LiAlS2 (I-42d) by PBE -> formation energy -1.29 eV per atom
Fe (Fm-3m), (001) surface, 3.4 Å film by PET-MAD-S 1.6 (machine-learned potential) -> surface energy 3.42 J/m² [measured: Fe (α (bcc), Im-3m): mean surface energy 2.2 J/m²]
1T-PtSe2, under -2% of biaxial strain in the (0001) plane by GFN1-xTB (tight binding) -> density of states within about 0.4 eV of the Fermi level 0.436 states/eV per atom
Zr3PtSeS7, two-dimensional (2D) nanosheet by PBEsol (remark: doubtful: it includes the strain energy of another functional's geometry) -> energy of mixing from Pt4SeS7 and Zr4SeS7 as such sheets 70.06 meV/atom
(11-20)-oriented ordered Cd0.5Zn0.5O surface (No. 156), 16.8 Å film by PBEsol0 -> computed band gap 2.46 eV
ZrSe3 (No. 11), two-dimensional (2D) nanosheet, 1 layer by PBE+D3(BJ) -> formation energy -1.02 eV per atom
ordered Cd0.5Zn0.5AsS3 (No. 5) by rev-vdW-DF2 (remark: doubtful: it includes the strain energy of another functional's geometry) -> formation energy -0.30 eV per atom
LiAlO2 (P41212), neutral Al vacancy, 32-atom cell by PBE -> net spin moment of the cell 3 μB, largest spin moment on one atom 0.517 μB
(100)-oriented VMoPt4 surface (No. 12), 4.2 Å film by PBE -> surface energy 2.34 J/m²
(11-20)-oriented AgIn surface (No. 187), 4.9 Å film by WC -> work function 4.16 eV
(010)-oriented Ta2Mo3 surface (No. 69), 6.9 Å film by EAM (force field) -> surface energy 2.09 J/m²
ordered Hf0.5Zr0.5GeO4 (No. 82), neutral oxygen-site vacancy (site 1 of 2), 24-atom cell by PBEsol -> largest shift of a host atom 0.349 Å
theta-Al2O3 by PBE0@PBE -> computed band gap 7.01 eV [measured: band gap 7.4 eV (θ)]
PbSiS3 (No. 161), bismuth at the silicon position, 25% Bi by PBEsol -> lattice constant a 6.689 Å, lattice constant c 20.67 Å, mean distance from the doped site to its 3 nearest neighbours 2.570 Å, change in volume per atom 0.032 %
ordered Ge0.5Sn0.5O2 (No. 65) by r2SCAN -> computed widest gap near the Fermi level 1.769 eV, computed gap between filled and empty levels 1.769 eV
ordered Mg0.5Cd0.5SnO3 (No. 146), neutral lithium interstitial, 40-atom cell, from the pure elements by MACE-MPA-0 (machine-learned potential) -> formation energy -1.24 eV
beta-NaS (P63/mmc), neutral S vacancy, 32-atom cell, Na-rich by r2SCAN -> formation energy -1.15 eV
ordered AlSe0.5S0.5 (No. 156), two-dimensional (2D) nanosheet, 4 layers by HSE06@PBE -> computed band gap 2.20 eV
ordered Cd0.5Hg0.25Zn0.25Se (No. 156), neutral zinc-site vacancy, 32-atom cell, from the pure elements by PBE -> formation energy 2.92 eV
ordered W0.5Mo0.5O3 (No. 31), two-dimensional (2D) nanosheet, 2 layers by HSE06@PBE -> ionization potential 9.29 eV
YGa2AlN4 (No. 10) by PBE -> bulk modulus 163 GPa
TaWS3Te (No. 156) by rev-vdW-DF2 -> density of states within about 0.4 eV of the Fermi level 0.447 states/eV per atom
PdSeS (No. 14), bromine at the selenium position, 1 in 8 by PBEsol -> substitution energy 0.53 eV
Zr2S3Se (P3m1), neutral S vacancy (site 3 of 3), 54-atom cell, from the pure elements by LDA (remark: doubtful: it includes the strain energy of another functional's geometry) -> formation energy 3.49 eV
brookite TiO2 (Pbca), (010) surface, 4.6 Å film by PBEsol -> ionization potential 8.10 eV [measured: TiO2 (anatase, I41/amd): ionisation energy 7.3 eV (valence band maximum relative to vacuum)]
PtMo3Te2Se6 (No. 6) by rVV10 -> density 7.269 g/cm³, mean distance to the nearest neighbour 2.603 Å, lattice constant a 6.021 Å, lattice constant b 3.439 Å, lattice constant c 13.37 Å, β of the conventional cell 90.25 °
ordered Mg0.75Zn0.25O (No. 221), neutral oxygen-site vacancy (next to 4 Mg and 2 Zn), 32-atom cell, from the pure elements by PBEsol -> formation energy 5.65 eV
Sn4As3 (R-3m), In substituting for Sn (3-fold site), 1 in 16 by r2SCAN (remark: doubtful: the average over energy may be far from the value at the Fermi level itself, and can even change the other way) -> density of states within about 0.4 eV of the Fermi level 0.333 states/eV per atom
(100)-oriented TaMoGe2Si2 surface (No. 12), 12.2 Å film by SevenNet-l3i5 (machine-learned potential) -> surface energy 0.90 J/m²
(110)-oriented chalcopyrite AgInS2 surface (No. 122), 4.2 Å film by r2SCAN -> electron affinity 3.91 eV
ordered In0.5Al0.25Ga0.25Sb0.75As0.25 (No. 1), mercury at the indium position (next to 1 As and 3 Sb), 1 in 8 by r2SCAN -> computed widest gap near the Fermi level 0.232 eV, computed gap between filled and empty levels 0.000 eV
Bi2Se3, two-dimensional (2D) nanosheet by PBEsol -> electron affinity 5.11 eV